Computed values

In(NH3)(NH2)F2 (P21/c) by r2SCAN+rVV10 shifted to the HSE06 gap -> photon energy at which the direct absorption coefficient reaches 1 μm⁻¹ 5.81 eV, calculated optical absorption onset relative to Eg 0.49 eV, photon energy at which the direct absorption coefficient reaches 10 μm⁻¹ 6.83 eV, coefficient of direct absorption for 589 nm light 0.00 per μm, ideal solar cell efficiency for a 0.5 μm thick absorber with direct absorption only 0.0 %
C10H10N12NiO2 (P21/c) by r2SCAN+rVV10 shifted to the HSE06 gap -> photon energy at which the direct absorption coefficient reaches 1 μm⁻¹ 4.24 eV, calculated optical absorption onset relative to Eg 0.48 eV, photon energy at which the direct absorption coefficient reaches 10 μm⁻¹ 4.88 eV, coefficient of direct absorption for 589 nm light 0.00 per μm, ideal solar cell efficiency for a 0.5 μm thick absorber with direct absorption only 0.1 %
ZnBeSe2 (P-4m2) by r2SCAN shifted to the HSE06 gap -> photon energy at which the direct absorption coefficient reaches 1 μm⁻¹ 3.54 eV, calculated optical absorption onset relative to Eg 0.04 eV, photon energy at which the direct absorption coefficient reaches 10 μm⁻¹ 4.46 eV, coefficient of direct absorption for 589 nm light 0.00 per μm, ideal solar cell efficiency for a 0.5 μm thick absorber with direct absorption only 1.0 %
Pb3MgNb2O9 (Cm) by r2SCAN shifted to the HSE06 gap -> photon energy at which the direct absorption coefficient reaches 1 μm⁻¹ 4.00 eV, calculated optical absorption onset relative to Eg 0.63 eV, photon energy at which the direct absorption coefficient reaches 10 μm⁻¹ 4.41 eV, coefficient of direct absorption for 589 nm light 0.00 per μm, ideal solar cell efficiency for a 0.5 μm thick absorber with direct absorption only 0.1 %
CuPuH2Cl8 (P-1) by r2SCAN+rVV10 shifted to the HSE06 gap -> photon energy at which the direct absorption coefficient reaches 1 μm⁻¹ 2.87 eV, calculated optical absorption onset relative to Eg 0.14 eV, photon energy at which the direct absorption coefficient reaches 10 μm⁻¹ 3.47 eV, coefficient of direct absorption for 589 nm light 0.00 per μm, ideal solar cell efficiency for a 0.5 μm thick absorber with direct absorption only 6.0 %
CsK2NbO4 (I-42m) by r2SCAN shifted to the HSE06 gap -> photon energy at which the direct absorption coefficient reaches 1 μm⁻¹ 6.03 eV, calculated optical absorption onset relative to Eg 0.58 eV, photon energy at which the direct absorption coefficient reaches 10 μm⁻¹ 6.65 eV, coefficient of direct absorption for 589 nm light 0.00 per μm, ideal solar cell efficiency for a 0.5 μm thick absorber with direct absorption only 0.0 %
Fr2TlNbO4 (I-4) by r2SCAN shifted to the HSE06 gap -> photon energy at which the direct absorption coefficient reaches 1 μm⁻¹ 3.67 eV, calculated optical absorption onset relative to Eg 0.19 eV, photon energy at which the direct absorption coefficient reaches 10 μm⁻¹ 4.02 eV, coefficient of direct absorption for 589 nm light 0.00 per μm, ideal solar cell efficiency for a 0.5 μm thick absorber with direct absorption only 0.6 %
AgPH2S4 (P1) by r2SCAN shifted to the HSE06 gap -> photon energy at which the direct absorption coefficient reaches 1 μm⁻¹ 3.69 eV, calculated optical absorption onset relative to Eg 0.14 eV, photon energy at which the direct absorption coefficient reaches 10 μm⁻¹ 4.18 eV, coefficient of direct absorption for 589 nm light 0.00 per μm, ideal solar cell efficiency for a 0.5 μm thick absorber with direct absorption only 0.7 %
Ra2CoB6O12 (R-3) by r2SCAN+U shifted to the HSE06 gap -> photon energy at which the direct absorption coefficient reaches 1 μm⁻¹ 6.15 eV, calculated optical absorption onset relative to Eg 1.14 eV, photon energy at which the direct absorption coefficient reaches 10 μm⁻¹ 7.51 eV, coefficient of direct absorption for 589 nm light 0.00 per μm, ideal solar cell efficiency for a 0.5 μm thick absorber with direct absorption only 0.0 %
Yb5O4(SeO3)2Cl3 (C2/m) by r2SCAN shifted to the HSE06 gap -> photon energy at which the direct absorption coefficient reaches 1 μm⁻¹ 3.94 eV, calculated optical absorption onset relative to Eg 0.02 eV, photon energy at which the direct absorption coefficient reaches 10 μm⁻¹ 4.27 eV, coefficient of direct absorption for 589 nm light 0.00 per μm, ideal solar cell efficiency for a 0.5 μm thick absorber with direct absorption only 0.0 %
C14H15FN4O4 (P-1) by r2SCAN+rVV10 shifted to the HSE06 gap -> photon energy at which the direct absorption coefficient reaches 1 μm⁻¹ 4.17 eV, calculated optical absorption onset relative to Eg 0.04 eV, photon energy at which the direct absorption coefficient reaches 10 μm⁻¹ 4.64 eV, coefficient of direct absorption for 589 nm light 0.00 per μm, ideal solar cell efficiency for a 0.5 μm thick absorber with direct absorption only 0.0 %
Cu(O2)(SeO3) (P21/c) by r2SCAN shifted to the HSE06 gap -> photon energy at which the direct absorption coefficient reaches 1 μm⁻¹ 3.39 eV, calculated optical absorption onset relative to Eg 0.02 eV, photon energy at which the direct absorption coefficient reaches 10 μm⁻¹ 3.48 eV, coefficient of direct absorption for 589 nm light 0.00 per μm, ideal solar cell efficiency for a 0.5 μm thick absorber with direct absorption only 1.8 %